First-principles data

NaNiO2 (P2/c) by DFT (r2SCAN) -> formation energy -1.39 eV/atom
Na13Ca2U2P3 (P-3m1) by DFT (r2SCAN) -> maximum on-site magnetic moment 2.16 Bohr magnetons, magnetic polarization J 0.00 T, spin polarization ratio at the Fermi energy (absolute value) 0.0 %, energy of the lowest non-ferromagnetic order relative to the ferromagnetic state -24 meV per magnetic atom
TlBI4 (I41/amd) by hybrid DFT (HSE06) -> calculated lowest direct bandgap 3.40 eV
NaPO2F2 (P-421m) by rev-vdW-DF2 -> cell volume per atom 16.3 A^3/atom
ReMn6Ir6 (I4/mmm), double counting: fixed, kelvin: 600 by PBEsol+DMFT at 600 K with a fixed double counting -> smaller of the magnetic-ion shares of the valence and conduction band edge states in DMFT, taken as 0 when no gap exists or a wide band sets it 0.0 %
Ce2O3 (P-3m1) by DFT (r2SCAN) -> calculated density 6.93 g/cc, E_hull (compound itself excluded from the hull) 25 meV/atom, atomization energy per atom 6.92 eV/atom; vs observed: density = 6.86 g/cm³ (hexagonal, 298 K)
pyrite-type manganese diselenide by hybrid DFT (HSE06) -> calculated lowest direct bandgap 1.76 eV
Li2CrVO4 (C2/m), gap: own, wavelength: 589, thickness: 500 by r2SCAN+U -> calculated optical absorption edge minus bandgap 0.35 eV, α(589 nm) 1.15 per μm, photovoltaic efficiency limit for an absorber thickness of 500 nm 14.7 %, n(589 nm) 2.04, optical birefringence at 589 nm 0.650
LiGeI3 (P3m1) by r2SCAN+D4 -> calculated VBM–CBM gap 1.99 eV
VMo2C2 (Pbcn) by DFT (r2SCAN) -> cell volume per atom 11.1 A^3/atom
LiBOF2 (Cmc21) by DFT-PBE -> calculated density 2.14 g/cc, atomization energy per atom 5.41 eV/atom
MgHfF6 (P312) by r2SCAN0 -> formation energy -4.09 eV/atom
cubic perovskite LiSrF3 by r2SCAN+rVV10 -> calculated VBM–CBM gap 8.07 eV
CdSiF6 (R-3) by r2SCAN+rVV10 -> bulk modulus B0 29 GPa
KCdAs (P4/nmm) by DFT (r2SCAN) -> magnetization M 0.00 μ_B/atom
Cs2Rb3Li2F7 (I4/mmm) by r2SCAN+rVV10 -> magnetization M 0.00 μ_B/atom